First-principles data

Li12As2BiP [Imm2], -1.2% uniaxial strain along [010] by DFT-PBEsol => volume 16.6 Å³ per atom
matlockite-type YOCl by DFT-PBEsol => density 4.750 g/cm³, mean distance to the nearest neighbour 2.489 Å, lattice constant a 3.864 Å, lattice constant c 6.574 Å, mean distance from the Y site to its 4 nearest neighbours 2.228 Å; vs observed: a = 3.89, c = 6.59 Å (PbFCl type)
WSBr4 [P-1] by r2SCAN+D3(BJ) (remark: doubtful) => electron effective mass 3.70 electron masses
intermetallic Zr3W3Ir2 [Pmm2] by DFT-PBEsol (remark: without LO-TO splitting) => highest zone-center phonon 310 cm⁻¹
HfBi2Sb [Cmc21] by DFT-PBEsol => elastic Debye temperature 203.6 K
Fe4Co3PdB4 (iron cobalt palladium boride) [Amm2] by DFT (r2SCAN) => density of states within about 0.4 eV of the Fermi level 0.567 states/eV per atom, spin polarisation near the Fermi level -52.07 %, largest spin moment on one atom 2.464 μB
Heusler Co2MnGa [Fm-3m] by SCAN (remark: doubtful: it includes the strain energy of another functional's geometry) => energy relative to the P4/mmm (form 1) structure -63.49 meV/atom
CsMoSO6 [P312] by DFT (r2SCAN) => formation energy -1.58 eV per atom
intermetallic Li8Ga [I4/mmm] by mBEEF (remark: doubtful) => density of states within about 0.2 eV of the Fermi level 0.350 states/eV per atom
InGeP [R3m] by PET-OMAD-S (machine-learned potential) => bulk modulus 38 GPa
Sc4InAl2N7 (scandium indium aluminum nitride) [R-3m] by DFT (r2SCAN) => hole mass (harmonic mean over directions) 0.654 m_e
TlRbLi2TeSe [Pm], +1.5% biaxial strain in the (001) plane by DFT-PBEsol => electron effective mass 0.44 electron masses